rVV10 gives a two-dimensional crystal of zinc tungstate (space group C2/c) (2 monolayers) a conduction band minimum below the vacuum level of 4.5 eV.
DFT (PBEsol) gives a (11-20) slab of ordered Sr0.25Ca0.75O (space group R-3m) (film 5.2 angstroms in thickness) a surface energy γ of 1.6 J m-2.
DFT (PBEsol) predicts that titanium iridium nickel germanide (Ti2IrNiGe2) (space group Pmn21) has an average DOS within approximately ±0.4 eV of the Fermi level of 0.662 states/eV per atom.
DFT-LDA gives Ga incorporated on the Zn sublattice in copper zinc oxide (CuZnO2) (space group P3m1) (11.1% Ga doping) an average DOS within approximately ±0.4 eV of the Fermi level of 0.636 states/eV per atom.
In the lab, Pd (fcc, Fm-3m) shows a mean surface energy of 2.1 J/m². DFT (PBEsol) gives a (10-10) slab of hexagonal close-packed palladium (film 7.1 angstroms in thickness) (remark: doubtful: the cells may differ in a second way, such as a distortion that only some of them made, so their differences needn't come from the stated change) a surface energy γ of 1.7 J m-2.
DFT (PBEsol) gives a (10-10) film of Na3Bi (about 9 Å thick, with K for the outermost Na) an E_vac − EF of 2.2 eV.
When SiO2 (P42/mnm) is measured, the formation enthalpy is -874.4 kJ/mol (stishovite, 298 K). SevenNet-0+D3(BJ) (machine-learned potential) predicts that rutile-type silica has a formation energy from the elements of -2.8 eV atom⁻¹.
DFT-LDA predicts that a sheet of ZrSnSe2S2 (space group P2/m) (1 layer) has an average DOS within approximately ±0.2 eV of the Fermi level of 0.195 states/eV per atom.